First-principles data

Calculations on the reaction O-H* + Hf(MeCp)2Me(OMe) → O-Hf(MeCp)2Me* + MeOH (Hf(MeCp)2Me(OMe) = methoxo(methyl)bis(methylcyclopentadienyl)hafnium) at a full inhibitor layer of (dimethylamino)trimethylsilane (bound by SiMe3(NMe2) + H* → SiC3H9* + C2H7N; 2.8 per nm²) on a-SiO2 slab with 4.1 surface OH per nm² (1.45 nm² cell) with HSE06-D3(BJ)//r2SCAN+rVV10 (remark: not checked against measurements; a higher saddle may lie on the way; one patch of a glass that a learned potential made; the slab has a lower form) yield a transition-state energy (relative to the separated reactants) of 2.46 eV, an activation barrier (from the adsorbed state) of 3.24 eV and a shift of the transition-state energy by the inhibitor (inhibited less uninhibited surface, each at its best site) of 3.40 eV.